Computed values

YB12/ZnO(10-10) interface by r²SCAN => interfacial energy γ -0.41 J m⁻²
interface between Al(111) and rutile-structured SnO2(110) by r2SCAN+rVV10 with HSE06 band edges => Schottky barrier height for electrons -0.42 eV
P6/mmm NbB2(10-11) on Ia-3 Y2O3(110) by r2SCAN+rVV10 (remark: this method failed a lab check: work of separation) => interfacial work of separation 1.27 J m⁻²
ZrSi2/InAlAs2(001) interface by r²SCAN => interfacial energy γ -0.05 J m⁻²
CaAl2/SiGe(001) interface by r2SCAN with HSE06 band edges (remark: this method failed its lab check) => Schottky barrier height for electrons 0.53 eV, Schottky barrier height for holes 0.51 eV
hexagonal SrAgP(10-10) on zinc-blende ZnTe(100) by r2SCAN+rVV10 => interfacial work of separation 0.79 J m⁻², d_min (film–substrate) 2.38 Å, interface dipole potential step ΔV -0.58 eV
interface between Ti(0001) and Si3N4(0001) (α-silicon nitride type) by r2SCAN+rVV10 with HSE06 band edges => Schottky barrier height for electrons 2.82 eV
P42/n Zr3Ge(110) on P31c Si3N4(10-10) by r2SCAN+rVV10 (remark: this method failed a lab check: work of separation) => interfacial work of separation 4.06 J m⁻²